Computed values

At the DFT (r2SCAN) level, H_i in a-InGaZnO4 (quench rate 270 K/ps) (total charge 0, r(Zn–H) = 1.70 Å, r(H···O) = 2.33 Å to the nearest O) (remark: a learned potential made the glass) shows a Bader charge of H of -0.16 e. According to HSE06-D3(BJ)//r2SCAN+rVV10, the reaction Mo(cht)(CO)3 → Mo(cht)(CO)2* + CO (Mo(cht)(CO)3 = tricarbonyl(cycloheptatriene)molybdenum) at a full inhibitor layer of (dimethylamino)trimethylsilane (bound by SiMe3(NMe2) + H* → SiC3H9* + C2H7N; 2.8 per nm²), less one molecule per cell, on amorphous SiO2 film surface with an areal OH density of 4.1/nm² (slab cell with a surface area of 1.45 nm²) (remark: not checked against measurements; from a constrained structure, not a true saddle; one patch of a glass that a learned potential made; the slab has a lower form) has a transition-state energy (relative to the separated reactants) of 1.24 eV, an activation barrier (from the adsorbed state) of 2.07 eV and a shift of the transition-state energy by the inhibitor (inhibited less uninhibited surface, each at its best site) of 0.67 eV.